Sr2RuCuN (P4/mmm) was studied in DFT (r2SCAN), where its real part of the dielectric function at 633 nm equals -2.8 and its ε<sub>2</sub> at 633 nm equals 11. Within DFT (r2SCAN), tetragonal Au<sub>12</sub>Cu<sub>3</sub>In (P4/mmm) is found to have a real part of the dielectric function at 633 nm of -11 and an ε<sub>2</sub> at 633 nm of 4.5. orthorhombic HoPt (Pnma) was studied in DFT (r2SCAN), where its real part of the dielectric function at 633 nm equals 1.2 and its ε<sub>2</sub> at 633 nm equals 13. orthorhombic IrSiY (Pnma) was studied in DFT (r2SCAN), where its real part of the dielectric function at 633 nm equals 7.2 and its ε<sub>2</sub> at 633 nm equals 13. Within DFT (r2SCAN), tetragonal Au<sub>3</sub>Hf (I4/mmm) is found to have a real part of the dielectric function at 633 nm of -3.3 and an ε<sub>2</sub> at 633 nm of 14. Within r2SCAN+U, orthorhombic Cr<sub>2</sub>MnO<sub>8</sub>Sb (Cmmm) is found to have a real part of the dielectric function at 633 nm of 5.9 and an ε<sub>2</sub> at 633 nm of 0.73. cubic Ag<sub>4</sub>MgSr (F-43m) was studied in DFT (r2SCAN), where its real part of the dielectric function at 633 nm equals -14 and its ε<sub>2</sub> at 633 nm equals 9.1. tetragonal CaIn<sub>6</sub>Rh<sub>4</sub> (I-42m) was studied in DFT (r2SCAN), where its real part of the dielectric function at 633 nm equals -4.7 and its ε<sub>2</sub> at 633 nm equals 16. Within DFT (r2SCAN), monoclinic Ga<sub>2</sub>Mg<sub>8</sub>Sn (C2/m) is found to have a real part of the dielectric function at 633 nm of -16 and an ε<sub>2</sub> at 633 nm of 39. hexagonal Cu<sub>3</sub>Zn<sub>2</sub>Zr (P6<sub>3</sub>/mmc) was studied in DFT (r2SCAN), where its real part of the dielectric function at 633 nm equals -8.9 and its ε<sub>2</sub> at 633 nm equals 17. tetragonal BiCaLa (I4/mmm) was studied in r2SCAN+rVV10, where its real part of the dielectric function at 633 nm equals 8.9 and its ε<sub>2</sub> at 633 nm equals 6.2. Within DFT (r2SCAN), hexagonal CaInSc (P6<sub>3</sub>/mmc) is found to have a real part of the dielectric function at 633 nm of -4.2 and an ε<sub>2</sub> at 633 nm of 17. cubic Ga<sub>12</sub>PdSc<sub>4</sub> (Im-3m) was studied in DFT (r2SCAN), where its real part of the dielectric function at 633 nm equals -4.0 and its ε<sub>2</sub> at 633 nm equals 26. cubic InMgSr<sub>2</sub> (Fm-3m) was studied in DFT (r2SCAN), where its real part of the dielectric function at 633 nm equals -6.4 and its ε<sub>2</sub> at 633 nm equals 18. Within DFT (r2SCAN), tetragonal InRh<sub>4</sub>Sc<sub>5</sub> (P4/mmm) is found to have a real part of the dielectric function at 633 nm of -3.2 and an ε<sub>2</sub> at 633 nm of 13. Hf3ZrMn2 (P4/mmm) was studied in DFT (r2SCAN), where its real part of the dielectric function at 633 nm equals -5.3 and its ε<sub>2</sub> at 633 nm equals 19. SrNiGe (P213) was studied in DFT (r2SCAN), where its real part of the dielectric function at 633 nm equals -1.1 and its ε<sub>2</sub> at 633 nm equals 20. Within DFT (r2SCAN), rhombohedral Ca<sub>2</sub>RhZn<sub>3</sub> (R-3m) is found to have a real part of the dielectric function at 633 nm of -8.6 and an ε<sub>2</sub> at 633 nm of 13. Within DFT (r2SCAN), monoclinic In<sub>2</sub>S<sub>6</sub>Ta<sub>2</sub>Ti (C2/m) is found to have a real part of the dielectric function at 633 nm of 4.3 and an ε<sub>2</sub> at 633 nm of 8.5. BaRhZn3 (C2/m) was studied in DFT (r2SCAN), where its real part of the dielectric function at 633 nm equals -4.9 and its ε<sub>2</sub> at 633 nm equals 14. orthorhombic Au<sub>4</sub>Sb<sub>3</sub>Sn (Imm2) was studied in DFT (r2SCAN), where its real part of the dielectric function at 633 nm equals -17 and its ε<sub>2</sub> at 633 nm equals 20. tetragonal AlMn<sub>2</sub>V<sub>3</sub> (P4mm) was studied in DFT (r2SCAN), where its real part of the dielectric function at 633 nm equals 8.0 and its ε<sub>2</sub> at 633 nm equals 23. cubic copper diselenide (Pa-3) was studied in DFT (r2SCAN), where its real part of the dielectric function at 633 nm equals 7.0 and its ε<sub>2</sub> at 633 nm equals 3.9. rhombohedral Hf<sub>3</sub>MgN<sub>8</sub>Zr<sub>4</sub> (R-3m) was studied in DFT (r2SCAN), where its real part of the dielectric function at 633 nm equals -11 and its ε<sub>2</sub> at 633 nm equals 2.8.